r²SCAN run on Mg14GaBi (space group P-6m2) finished: unscreened plasma energy of free electrons = 4.75 eV, least unscreened plasma energy over polarisations = 4.57 eV, lowest plasmon = 11.40 eV, plasmonic quality −ε1/ε2 at 633 nm = 1.7, sunlight absorbed by an opaque piece = 16 %, daylight through a 10 nm film = 18 %
r²SCAN with spin–orbit coupling run on tetragonal LiMgVF6 (space group P42nm, no. 102) finished: orbital moments (spins along c, V) = -0.039 μB, orbital moments (spins along a, V) = -0.032 μB
r²SCAN run on Y2(SO4)3 (space group R-3c) finished: bulk modulus = 49 GPa
r²SCAN run on tetragonal TaNiPdPt (space group I-4m2, no. 119) finished: formation energy = -0.55 eV/atom
r²SCAN+rVV10 run on hexagonal GdUH2I4 (space group P-6m2, no. 187), 155Gd Mössbauer spectrum finished: isomer shift against a source in SmPd3 (Gd) = 0.64 mm/s, quadrupole coupling (Gd) = 2.66 mm/s, field gradient Vzz (Gd) = 6.05 ×10²¹ V/m², field gradient's asymmetry (Gd) = 0.01
r²SCAN+rVV10 run on rhombohedral ordered In0.5Ga2.5As2 (space group R3m, no. 160) finished: colour CIELAB (L*) = 67, colour CIELAB (a*) = -2, colour CIELAB (b*) = -7, colour CIELAB (C*) = 7
r²SCAN run on orthorhombic ordered ZrGa1.5Al1.5 (space group Pmmm, no. 47) finished: electrons per atom (filled shells, Al 3p) = 2.0, band centre from the Fermi level (filled shells, Al 3p) = -4.33 eV
r²SCAN+U run on rhombohedral LiCr2AsO6 (space group R3, no. 146) finished: electron mass (in the ab plane) = 1.7 m_e, electron mass (along c) = 2.8 m_e
r²SCAN+rVV10 run on monoclinic Sc4SnBiTe2 (space group P2/m, no. 10) finished: states at the Fermi level = 0.30 per eV per atom
r²SCAN run on Y5MgAg6 (space group Immm) finished: field gradient Vzz (Mg) = -0.10 ×10²¹ V/m², field gradient's asymmetry (Mg) = 0.85, quadrupole coupling size (Mg) = 0.461 MHz, highest NQR line (Mg) = 0.125 MHz
r²SCAN run on triclinic Y13Co2 (space group P-1, no. 2) finished: formation energy = 0.03 eV/atom
r²SCAN run on Ag2Cl2F (space group Cc) finished: resistivity times mean free path along worst axis = 70.8 ×10⁻¹⁶ Ω m², spin polarisation of current = -24 %
r²SCAN run on monoclinic Ca3Cu4Sn7 (space group C2/m, no. 12), 119Sn Mössbauer spectrum finished: mean isomer shift against CaSnO3 or SnO2 = 2.16 mm/s
r²SCAN+rVV10 run on monoclinic Tl2PrNdS4 (space group P2/m, no. 10) finished: electron effective mass = 0.94 m_e
r²SCAN run on RuRhPt2 (space group P4mm) finished: volume = 14.4 Å³/atom
r²SCAN run on MgGa7 (space group Fm-3m) finished: electrons per atom (filled shells, Ga 4s) = 1.3, band centre from the Fermi level (filled shells, Ga 4s) = -5.37 eV, electrons per atom (filled shells, Ga 4p) = 1.9, band centre from the Fermi level (filled shells, Ga 4p) = -4.25 eV
r²SCAN run on tetragonal ordered Mg0.2Zn0.8Rh (space group P4/mmm, no. 123) finished: electrons per atom (filled shells, Rh 4d) = 8.7, band centre from the Fermi level (filled shells, Rh 4d) = -1.86 eV, electrons per atom (filled shells, Zn 3d) = 10, band centre from the Fermi level (filled shells, Zn 3d) = -6.67 eV
r²SCAN+rVV10 run on tetragonal La2YP2 (space group P4/mbm, no. 127) finished: nearest neighbours (La–P) = 2.95 Å, nearest neighbours (Y–P) = 2.95 Å
r²SCAN run on orthorhombic Zr3PdPt2ZnAl2 (space group Amm2, no. 38) finished: reflectance (450 nm) = 52 %, reflectance (550 nm) = 58 %, reflectance (633 nm) = 60 %, reflectance (650 nm) = 60 %
r²SCAN+rVV10 run on Ba2MgUS6 (space group P21/c) finished: volume = 25.2 Å³/atom
r²SCAN run on orthorhombic Sc2Rh3Si5 (space group Ibam, no. 72) finished: interband ε2 (3 eV) = 15, interband ε2 (5 eV) = 9.7
HSE06 run on orthorhombic MoPt2GeSi2 (space group Pmc21, no. 26) finished: calculated band gap = 0.00 eV
r²SCAN run on cubic MnIrPd6 (space group Fm-3m, no. 225) finished: magnetic moment = 0.00 μB/atom
r²SCAN+U run on AgCuO2 (space group P63/mmc) finished: electrons per atom (filled shells, Ag 4d) = 9.7, band centre from the valence band top (filled shells, Ag 4d) = -3.66 eV, electrons per atom (filled shells, Cu 3d) = 9.0, band centre from the valence band top (filled shells, Cu 3d) = -4.95 eV, electrons per atom (filled shells, O 2p) = 5.0, band centre from the valence band top (filled shells, O 2p) = -3.56 eV
r²SCAN run on hexagonal Ni2TiSi (space group P63/mmc, no. 194) finished: mean Bader basin volume (Ni) = 13.3 Å³, mean Bader basin volume (Ti) = 9.5 Å³, mean Bader basin volume (Si) = 13.4 Å³
r²SCAN run on rhombohedral LaAu4Ga2Al (space group R-3m, no. 166) finished: states at the Fermi level per eV per atom of its element (La 5d) = 0.74, states at the Fermi level per eV per atom of its element (La 4f) = 0.088, states at the Fermi level per eV per atom of its element (Au 5d) = 0.083, states at the Fermi level per eV per atom of its element (Ga 4s) = 0.055, states at the Fermi level per eV per atom of its element (Ga 4p) = 0.38, states at the Fermi level per eV per atom of its element (Al 3p) = 0.25
r²SCAN run on CuSeO3 (space group P21/c) finished: elastic constant (C46) = 0.0 GPa
HSE06 run on monoclinic Bi2FeTiO6 (space group C2/c, no. 15) finished: sizes of the largest moments within atomic spheres (Fe) = 3.46 μB
HSE06 run on orthorhombic Mg3AlSb3 (space group Pnma, no. 62) finished: calculated band gap = 0.22 eV
r²SCAN+rVV10 run on ScTe3 (space group P21/m) finished: reflectance (450 nm) = 37 %, reflectance (550 nm) = 35 %, reflectance (633 nm) = 41 %, reflectance (650 nm) = 41 %
HSE06 run on rhombohedral KTe3O6F (space group R-3, no. 148) finished: calculated band gap = 4.47 eV
r²SCAN shifted to the HSE06 gap run on monoclinic RbLa(SO4)2 (space group P2/c, no. 13) finished: refractive index at long wavelengths = 1.57, electronic permittivity = 2.48, refractive index at 589 nm = 1.59, birefringence at long wavelengths = 0.034, birefringence at 589 nm = 0.035, Abbe number = 82